Fe$_{2}$B(101) (I4/mcm, tetragonal), d$_{slab}$ = 4.8 Å / PBE (remark: doubtful: it includes the strain energy of another functional's geometry) / specific surface energy 2.6 J/m2
ThCr2Si2-type BaRh2As2 (I4/mmm), (101) surface, 7.7 Å film / PET-MAD-S 1.6 (machine-learned potential) / specific surface energy 0.9 J/m2
PbSnSe$_{2}$(100) (P4/nmm, tetragonal), d$_{slab}$ = 8.7 Å / SCAN (remark: doubtful: it includes the strain energy of another functional's geometry) / specific surface energy 0.2 J/m2
TaNb$_{3}$(110) (Fm$\bar{3}$m, cubic), d$_{slab}$ = 11.7 Å / PET-OMat-S (machine-learned potential) / specific surface energy 2.0 J/m2
C54 TiGe$_{2}$(001), d$_{slab}$ = 6.5 Å / r2SCAN / specific surface energy 1.7 J/m2
beta-Si$_{3}$N$_{4}$(0001), d$_{slab}$ = 5.8 Å / PBE (remark: doubtful: it includes the strain energy of another functional's geometry) / specific surface energy 2.6 J/m2; vs measured: Si3N4 (phase not stated): mean surface energy = 1.8 J/m² (clean powder)
Fe2CoNi (Imm2), (100) surface, 4.9 Å film / PBE / specific surface energy 2.2 J/m2
Cu$_{2}$GaAlO$_{4}$(11$\bar{2}$0) (P$\bar{3}$m1, trigonal), d$_{slab}$ = 7.4 Å / MACE-MPA-0 (machine-learned potential) / specific surface energy 1.1 J/m2
B2 TiZn(110) (Pm$\bar{3}$m, cubic), d$_{slab}$ = 10.9 Å / PBE (remark: doubtful: it includes the strain energy of another functional's geometry) / specific surface energy 1.9 J/m2
InGaP$_{2}$(11$\bar{2}$0) (P3m1, trigonal), d$_{slab}$ = 8.0 Å / revPBE+D3(BJ) (remark: doubtful: it includes the strain energy of another functional's geometry) / specific surface energy 0.9 J/m2
epsilon-Ti$_{2}$N(001) (P4$_{2}$/mnm, tetragonal), d$_{slab}$ = 6.0 Å / MACE-MPA-0 (machine-learned potential) / specific surface energy 2.5 J/m2
wurtzite AlP (P63mc), (10-10) surface, 10.0 Å film / PBEsol / specific surface energy 0.9 J/m2
Ta$_{2}$V(110) (I4/mmm, tetragonal), d$_{slab}$ = 11.2 Å / vdW-DF-cx (remark: doubtful: it includes the strain energy of another functional's geometry) / specific surface energy 2.7 J/m2
YVO4 (I41/amd), (110) surface, 7.5 Å film / PET-MAD-S 1.6 (machine-learned potential) / specific surface energy 0.9 J/m2
W$_{4}$Mo(010) (Fmmm, orthorhombic), d$_{slab}$ = 9.0 Å / revPBE (remark: doubtful: it includes the strain energy of another functional's geometry) / specific surface energy 3.2 J/m2
RhCo(11$\bar{2}$0) (P$\bar{6}$m2, hexagonal), d$_{slab}$ = 5.2 Å / LDA (remark: doubtful: it includes the strain energy of another functional's geometry) / specific surface energy 3.2 J/m2
ScAlP$_{2}$(11$\bar{2}$0) (P3m1, trigonal), d$_{slab}$ = 6.0 Å / PBEsol / specific surface energy 0.8 J/m2
FePd(10$\bar{1}$0) (P6$_{3}$/mmc, hexagonal), d$_{slab}$ = 9.2 Å / PBEsol / specific surface energy 1.8 J/m2
Cd$_{2}$PCl(11$\bar{2}$0) (R3m, rhombohedral), d$_{slab}$ = 6.5 Å / SevenNet-l3i5 (machine-learned potential) / specific surface energy 0.2 J/m2
GaAlN$_{2}$(100) (Pmn2$_{1}$, orthorhombic), d$_{slab}$ = 7.9 Å / LDA (remark: doubtful: it includes the strain energy of another functional's geometry) / specific surface energy 2.2 J/m2
TiTaSi$_{4}$(110) (F222, orthorhombic), d$_{slab}$ = 6.2 Å / PBEsol / specific surface energy 2.7 J/m2
PdTeSe(001) (C2/m, monoclinic), d$_{slab}$ = 17.3 Å / LDA (remark: doubtful: it includes the strain energy of another functional's geometry) / specific surface energy 0.5 J/m2
InTe(001) (Fm$\bar{3}$m, cubic), d$_{slab}$ = 15.7 Å / LDA (remark: doubtful: it includes the strain energy of another functional's geometry) / specific surface energy 0.4 J/m2
NiCu$_{3}$(11$\bar{2}$0) (R$\bar{3}$m, rhombohedral), d$_{slab}$ = 4.9 Å / r2SCAN (remark: doubtful: it includes the strain energy of another functional's geometry) / specific surface energy 2.1 J/m2